Simulation summary

## TaWAs2 in Amm2
rVV10 results
remark: doubtful: it includes the strain energy of another functional's geometry
energy of mixing ΔE_mix (reference states: WAs and TaAs, both in space group Cmcm): 6.597 meV atom⁻¹